Li5AsTe (P6_3/mmc, No. 194)
functional: r2SCAN+rVV10
heat of formation: -0.95 eV/atom